Computed values

crystal, system, method, remark, result
ZrCl4 adsorption on AlN(0001) covered by OH on 0.75 and H2O on 0.25 of the top Al atoms, "undissociated, 1.00 molecules/nm²", HSE06-D3//r2SCAN+rVV10, "not checked against measurements; partly dissociated, with a bond stretched by over 18%; the slab has an unscreened polarization field; the surface is metastable, as it has a lower form; a bond of the surface opens", E_ad (negative values indicate attraction to the surface) -2.37 eV
"AlMe2(OiPr) adsorbed on hydroxylated monoclinic HfO2(001), with 7.6 bridging OH per nm²", "undissociated, 0.95 molecules/nm²", ωB97M-V//r2SCAN+rVV10, "not checked against measurements; counts from the monomer, though the vapour can be largely dimers", E_ad (negative values indicate attraction to the surface) -2.90 eV
(CH3)3CNH2 adsorbed on Ru(0001) precovered with 1.3 cod per nm², "1.59 nm² cell, cod: 1,5-cyclooctadiene", r2SCAN+rVV10//rev-vdW-DF2, the same calculation in rev-vdW-DF2 missed its lab check on clean surfaces, "adsorption energy, with more negative values meaning stronger binding -1.40 eV"
atomic F adsorbed on Si-terminated C54-TiSi2(111) precovered with 15.4 F per nm², 1.36 nm² of surface per periodic cell, r2SCAN+rVV10//rev-vdW-DF2, the same calculation in rev-vdW-DF2 missed its lab check on clean surfaces; the surface itself rearranges; the layer rearranges into a lower form than its reference; an adsorbed state may be short-lived; the layer has a lower arrangement that the search missed; may include a further rebuilding of the surface, "adsorption energy, with more negative values meaning stronger binding -5.26 eV"
NH3 adsorbed on the Ir(211) surface precovered with 14.6 × 10^14 F atoms/cm², 1.09 nm² of surface per periodic cell, r2SCAN+rVV10//rev-vdW-DF2, the same calculation in rev-vdW-DF2 missed its lab check on clean surfaces; the layer has a lower arrangement that the search missed, "adsorption energy, with more negative values meaning stronger binding -2.69 eV"
"Ta(NMe2)5 adsorbed on hydroxylated wurtzite ZnO(0001), with 5.6 bridging OH per nm²", "undissociated, 0.92 molecules/nm²", rev-vdW-DF2//r2SCAN+rVV10, not checked against measurements; the slab has an unscreened polarization field; a bond of the surface opens, E_ad (negative values indicate attraction to the surface) -1.71 eV
Al(acac)(CH3)2 fragment (acac = acetylacetonate) on the Al/Ru-terminated RuAl(110) surface, acac: acetylacetonate, optB88-vdW//rev-vdW-DF2, the same calculation in rev-vdW-DF2 missed its lab check, "adsorption energy, with more negative values meaning stronger binding -2.28 eV; E_f (vs. Al(s), CH4(g), H2O(g), H2(g)) 2.03 eV"
SiH4 adsorbed on N(CH3)2-precovered Mo(321) with 3.6 N(CH3)2 per nm², 1.11 nm² of surface per periodic cell, rev-vdW-DF2, "this method missed its lab check on clean surfaces; an adsorbed state may be short-lived; only a state on top of the layer, and a chemisorbed one may have been missed; it may split as it lands", "adsorption energy, with more negative values meaning stronger binding -0.18 eV"
Co/Si-terminated CoSi2(110) with adsorbed SiF3CH3, -, r2SCAN+rVV10//rev-vdW-DF2, the same calculation in rev-vdW-DF2 missed its lab check, "adsorption energy, with more negative values meaning stronger binding -0.38 eV; E_f (vs. CH4(g), SiH4(g), HF(g), H2(g)) -4.50 eV"
ZnEt2 adsorbed on clean GaSb(110), "undissociated, 0.63 molecules/nm²", HSE06-D3//r2SCAN+rVV10, "the same calculation in r2SCAN+rVV10 missed its lab check; at best metastable, as a reacted form is lower in r2SCAN+rVV10", E_ad (negative values indicate attraction to the surface) -1.14 eV
NH2 on the fully Ge–H terminated Ge(111) surface, "undissociated, 0.80 molecules/nm²", ωB97M-V//r2SCAN+rVV10, "not checked against measurements; at best metastable, as a reacted form is lower in r2SCAN+rVV10; a bond of the surface opens", E_ad (negative values indicate attraction to the surface) -0.83 eV
"SiH(NMe2)3 adsorbed on Si(111), with one Cl on each top Si atom", "coverage 0.87 per nm², intact", rev-vdW-DF2//r2SCAN+rVV10, "not checked against measurements; the gap nearly closes, so it's sensitive to the cell and method", E_ad (negative values indicate attraction to the surface) -0.45 eV
"H2O2 adsorbed on fluorinated rutile SnO2(110), with 4.7 terminal F and 4.7 bridging F per nm²", "coverage 0.78 per nm², intact", rev-vdW-DF2//r2SCAN+rVV10, "not checked against measurements; the gap nearly closes, so it's sensitive to the cell and method; depends on the slab's thickness", E_ad (negative values indicate attraction to the surface) -0.66 eV
H2O adsorbed on the mixed aluminum/cobalt-terminated (110) face of CoAl already covered with 6.6 AlCl species per square nanometer, 0.91 nm² of surface per periodic cell, RPBE//rev-vdW-DF2, the same calculation in rev-vdW-DF2 missed its lab check on clean surfaces; an adsorbed state may be short-lived, "adsorption energy, with more negative values meaning stronger binding 0.13 eV; adsorption energy relative to that on the clean surface (positive = destabilized) 0.25 eV"
Cu(hfac)(vtms) adsorbed on Al-terminated θ-CuAl2(001) precovered with 1.6 CH3CH(CH2)CH3 per nm², "1.83 nm² cell, hfac: hexafluoroacetylacetonate, vtms: vinyltrimethylsilane, SiC5H12", r2SCAN+rVV10//rev-vdW-DF2, the same calculation in rev-vdW-DF2 missed its lab check on clean surfaces; the layer has a lower arrangement that the search missed, "adsorption energy, with more negative values meaning stronger binding -3.75 eV"
ZrCp(NMe2)3 adsorbed on bare In0.5Ga0.5As(110), "undissociated, 0.51 molecules/nm²", r2SCAN+rVV10, this method missed its lab check; the alloy is an ordered stand-in, E_ad (negative values indicate attraction to the surface) -1.58 eV